Computed values

Hf-Zr-Ga compound HfZr₂Ga₂ (P4/mbm) by PET-OMat-S (machine-learned potential) => shear modulus (Hill average) 70.89 GPa, Young's modulus (Hill average) 176.3 GPa, elastic constant C11 215.7 GPa, elastic constant C12 62.44 GPa, elastic constant C13 84.16 GPa, elastic constant C33 146.1 GPa
Ni₄Zr₃Si₃Ge (Imm2) by MACE-MPA-0 (machine-learned potential) => shear modulus (Hill average) 102.7 GPa, Young's modulus (Hill average) 254.9 GPa, highest zone-centre vibration of the computed cell 382.8 cm⁻¹, energy of mixing from Zr3Ni4Ge4 and Zr3Ni4Si4 in the Immm structure -5.024 meV/atom, Poisson's ratio (Hill average) 0.241, longitudinal speed of sound in a polycrystal 6.621 km/s
MoWFe4Pt6 (I4/mmm) by PET-OMat-S (machine-learned potential) => shear modulus (Hill average) 101.8 GPa, Young's modulus (Hill average) 262.9 GPa, highest zone-centre vibration of the computed cell 239.0 cm⁻¹, energy of mixing from MoFe2Pt3 and WFe2Pt3 in the P4/mmm structure -1.213 meV/atom, Poisson's ratio (Hill average) 0.291, longitudinal speed of sound in a polycrystal 4.656 km/s
Ti-Ta-Fe compound Ti₂TaFe (P4/mmm) by PET-OMat-S (machine-learned potential) => shear modulus (Hill average) 59.12 GPa, Young's modulus (Hill average) 157.6 GPa, elastic constant C11 269.2 GPa, elastic constant C12 104.1 GPa, elastic constant C13 118.2 GPa, elastic constant C33 204.5 GPa